Computed values

transition-state theory on r2SCAN+rVV10 run on hydrogenated amorphous silicon carbon nitride (SiCN:H) with 21 at.% H (model composition Si46N32C26H28), reaction Si-H + H2O → Si-OH + H2 of one molecule with one Si-H bond, single typical site, bond length 1.48 Å, target Si coordination: 1 H, 1 N, 2 C, leaving H coordination: 1 Si (remark: not checked against measurements; the glass is a bond-switching model; this glass's gap and easiest reactions may be those of defects; no tunnelling or back reaction) finished: intrinsic rate constant at 400 °C with the molecule in place at the bond (log10 of the value in s⁻¹) = -0.8, base-10 logarithm of the per-bond reaction rate in s⁻¹ under equilibrium with the gas phase (p = 1 bar, T = 400 °C) = -4.1, intrinsic rate constant at 900 °C with the molecule in place at the bond (log10 of the value in s⁻¹) = 4.4, base-10 logarithm of the per-bond reaction rate in s⁻¹ under equilibrium with the gas phase (p = 1 bar, T = 900 °C) = -0.1
r2SCAN ΔSCF on r2SCAN+rVV10 geometries run on (101) surface of α-cristobalite SiO2 with Si-CH3 groups at a coverage of 4.9 nm⁻², O atom (in O3; bonded to 2 O) of reacted O3 (turned into CH3O3 (with CH3 from the slab, on Si)), adsorbed at an areal density of 0.61/nm² (remark: its lab check passed, but had no case like this; other products may be lower) finished: initial-state contribution to the O 1s core-level shift relative to the substrate peak = 3.64 eV
r2SCAN ΔSCF on HSE06 geometries run on In0.5Ga0.5As grown pseudomorphically on InP(001), mean line of the regular In atoms inside the InP in a stack (remark: one small model of the interface; the alloy is an ordered stand-in; includes this model's interface dipole) finished: In 3d binding energy measured from the In0.5Ga0.5As valence-band maximum minus that of gaseous InCl3 measured from the vacuum level = -9.12 eV
r2SCAN-D4//ωB97X-D3(BJ) run on gas-phase dissociative electron attachment e⁻ + Te(tBu)F → Te(tBu) + F⁻ (remark: not checked against measurements) finished: thermochemical threshold Eth(0 K) = 0.33 eV